First-principles data

Compound, Space group, System, experiment, Functional, Remark, Result
BaV2O6 (barium metavanadate), P2_1/c, "(010) surface, thickness t = 7.9 Å", -, PBEsol, -, surface energy σ 0.59 J/m^2
Na2SrCoO4, I-4, "(100) surface, thickness t = 14.2 Å", -, r²SCAN+rVV10, -, IP 5.09 eV
Ga6AlP3As4, Cm, "neutral arsenic monovacancy (site 1 of 4), calculated in a cell of 42 atoms", -, r2SCAN, doubtful, net spin magnetization integrated over the cell 0.333 Bohr magnetons; maximum spin magnetic moment on a single atom 0.053 Bohr magnetons
CaGa2Ge, P4/mmm, -, -, AM05, -, electronic density of states near the Fermi level (within about 0.4 eV) 0.418 states/eV per atom
Fe (iron), P6/mmm, -, "Fe (bcc, Im-3m): saturation moment per atom 2.2 μB (0 K)", MGGAC, -, magnetic moment 2.67 μ_B/atom
Fe5Si2Ge, I4/mmm, -, -, LDA, -, electronic density of states near the Fermi level (within about 0.4 eV) 0.704 states/eV per atom; spin polarization near the Fermi level 12.99 %; maximum spin magnetic moment on a single atom 2.280 Bohr magnetons
TiNb3C3, R3m, "(11-20) surface, thickness t = 6.2 Å", -, HSEsol, -, computed band gap 0.00 eV
β1-potassium hexafluorouranate(IV), -, "(10-10) surface, thickness t = 11.3 Å", -, r2SCAN, -, surface energy σ 0.41 J/m^2
Ti2In, P6_3/mmc, "(11-20) surface, thickness t = 4.7 Å", -, r2SCAN, -, workfunction 4.20 eV
FePt3, P6_3/mmc, -, "FePt3 (disordered, Fm-3m): saturation moment per atom 1 μB (disordered by plastic deformation, 24.9 at.% Fe)", TASK, -, magnetic moment 1.26 μ_B/atom
InAlBP3, Imm2, -, -, r2SCAN, -, direction-averaged hole mass m_h (harmonic mean) 0.274 mₑ; G_Hill 54.05 GPa; VRH-averaged elastic modulus E 136.5 GPa; ν_VRH 0.263; H_V (empirical estimate) 8.161 GPa
Nb2W5, R-3m, "(0001) surface, thickness t = 19.3 Å", -, HSE06, -, electronic density of states near the Fermi level (within about 0.2 eV) 0.514 states/eV per atom
TiAlNb2C4, P-1, "neutral carbon monovacancy (next to 1 Al, 3 Nb and 2 Ti), 32-atom cell, μ_i = μ_i(pure element)", -, r2SCAN, -, energy of formation 0.55 eV
Cu4Mo3WO14, P1, -, -, PET-MAD-S 1.6 (machine-learned potential), -, mean atomic volume 12.3 Å³ per atom
Mg2PbSiP4, I-4, -, -, r2SCAN, -, K_0 66 GPa
SrPt3Si2, P63/mmc, "(10-10) surface, 7.2 Å film", -, HSE06, -, electronic density of states near the Fermi level (within about 0.2 eV) 0.316 states/eV per atom
PtAu2Zn, P4mm, "copper replacing zinc, 1 out of 8", -, LDA, -, electronic density of states near the Fermi level (within about 0.4 eV) 0.297 states/eV per atom
GdRu2B2, Fddd, "(010) surface, thickness t = 6.7 Å", -, PBEsol+SOC, -, electronic density of states near the Fermi level (within about 0.2 eV) 0.756 states/eV per atom; maximum spin magnetic moment on a single atom 6.731 Bohr magnetons; maximum absolute site-resolved orbital moment m_orb 0.102 Bohr magnetons
La5Ni5Cu2, C2/m, "yttrium replacing lanthanum (11-fold site), 1 out of 15", -, r2SCAN, -, electronic density of states near the Fermi level (within about 0.4 eV) 0.663 states/eV per atom
CoS2Cl2, C2/m, -, -, HSE06, -, computed minimum direct energy gap 1.671 eV
Sc2CdSe4, I4_1/amd, "titanium replacing scandium, 1 out of 8", -, r2SCAN, doubtful, net spin magnetization integrated over the cell 1 Bohr magnetons
Sc3Zn2Ga, P4/mmm, "(110) surface, thickness t = 4.7 Å", -, SevenNet-l3i5 (machine-learned potential), -, surface energy σ 0.87 J/m^2
LaPdAuGe2, -, "(100)-oriented film, ≈9-Å-thick layer, indices in the ordered crystal's lattice basis", -, r2SCAN, -, computed band gap 0.00 eV
chalcopyrite-type silver iron sulfide, -, "neutral sulfur monovacancy, 40-atom cell, μ_i = μ_i(pure element)", -, r2SCAN, -, energy of formation 2.87 eV
LaScCu4, P6/mmm, -, -, PBEsol, -, lowest zone-center optical phonon frequency (negative if imaginary) 70.53 cm-1
Ca3CuN2O, P4/mmm, "(110) surface, thickness t = 4.9 Å", -, PBEsol, -, surface energy σ 0.71 J/m^2
CuGaGe, F-43m, "(110) surface, thickness t = 10.2 Å", -, r²SCAN+SOC, doubtful: it includes the strain energy of another functional's geometry, surface energy σ 0.89 J/m^2
CuB2SnO6, P-1, "neutral boron monovacancy, 30-atom cell, μ_i = μ_i(pure element)", -, PBEsol, -, energy of formation 9.24 eV
V2CoNiSi2, P-4m2, -, -, PBEsol+DMFT, -, largest screened d-shell local moment in the paramagnetic phase 0.414 Bohr magnetons; largest instantaneous d-shell magnetic moment 1.891 Bohr magnetons
Y2Mo2Ge2C, C2/m, -, -, MACE-MPA-0 (machine-learned potential), -, mean atomic volume 18.1 Å³ per atom
BaPt2Ga2, P4/nmm, "(100) surface, thickness t = 4.4 Å", -, HISS, doubtful, workfunction 3.17 eV
CuBiS2, R-3m, "(11-20) surface, 6.3 Å film", -, r2SCAN, -, surface energy σ 0.42 J/m^2